Computed values

We ran PBE on NaC8 (Fddd, orthorhombic) and found that its volume is 11.1 Å³/atom. When CsCl-type AlIr is calculated with PET-OMAD-S (machine-learned potential), the volume is 13.4 Å³/atom.